WSSe (Pmma), sheet, 2 layers by DFT (PBEsol) -> electron affinity (EA) 3.9 eV
Cu2NiO3(010) (No. 59), 18.7 Å slab by PBEsol+SOC (remark: not the ground state) -> work function 4.8 eV
pseudobrookite Sc2TiO5(001), 10.0 Å slab by vdW-DF3-opt1 -> electron affinity (EA) 4.0 eV
SnBr2 (Pnma), neutral Br vacancy (2-fold site), 24-atom cell, Sn-rich by MACE-MPA-0 (machine-learned potential) (remark: doubtful: it includes the strain energy of another functional's geometry) -> formation enthalpy 0.9 eV
ZnCdSi2As4 (No. 5) by PBE0 (remark: doubtful: it includes the strain energy of another functional's geometry) -> mixing enthalpy with respect to I-42d ZnSiAs2 and I-42d CdSiAs2 9.976 meV/atom
ordered SnS1.5Te0.5 (No. 156), Se-on-S substitution (site 3 of 6), on 1 of 18 sublattice sites by rVV10 -> DOS within ~0.4 eV of E_F 0.320 states/eV per atom
In4N3As(11-20) (No. 156), 5.5 Å slab by HSE06 hybrid DFT -> computed band gap E_g 0.9 eV
Ca2Zn4In3Ga (No. 115), neutral Ga antisite on the In site (5-fold site), 30 atoms/cell by DFT (PBEsol) -> DOS within ~0.4 eV of E_F 0.355 states/eV per atom
FePt4Ni4(100) (No. 139), 7.8 Å slab by MACE-MPA-0 (machine-learned potential) -> surface energy γ 2.2 J m-2
Ca3WN3 (No. 176), P-on-N substitution, on 1 of 12 sublattice sites by r2SCAN meta-GGA -> substitution energy 1.1 eV
ScRh3B4 (No. 176), neutral B vacancy (8-fold site), 32-atom cell, chemical potentials of the pure elements by r2SCAN meta-GGA -> formation enthalpy 2.0 eV
CsCl-type cobalt aluminide by r2SCAN meta-GGA -> DOS within ~0.4 eV of E_F 0.437 states/eV per atom